compound  system  functional  remark  result
gas-phase conversion of VOCl₃ to VO(SiH₃)Cl₂ via silylation by Si₂H₆ with release of SiH₃Cl  -  ωB97X-D3(BJ)  a species has a lower, rearranged form  V-Si distance (new bond in the first product) 2.45 Å; V-Si Mayer bond order (new bond in the first product) 0.90; Hirshfeld charge on the V in the first product 0.38 e
gaseous V(SiH3)Cl3  name: trichloro(silyl)vanadium  ωB97X-D3(BJ)  -  V-Si distance 2.437 Å; shortest V-Cl distance (center to ligand) 2.120 Å; longest V-Cl distance (center to ligand) 2.139 Å; smallest Cl-V-Cl angle 113 degrees; largest Cl-V-Cl angle 123 degrees; smallest Cl-V-Si angle 92 degrees